Calculated properties

SnTe (I4/m) by hybrid DFT (HSE06) => calculated band gap 0.17 eV [measured: SnTe (NaCl type, Fm-3m): band gap 0.18 eV (300 K)]
Cs5As3O10 (P212121) by r2SCAN+rVV10 => calculated band gap 4.14 eV
ScAsO3 (R-3) by DD-r2SCANH with spin-orbit coupling => calculated band gap 5.28 eV
Ac2MgHfTe6 (P21/c) by hybrid DFT (HSE06) => calculated band gap 0.47 eV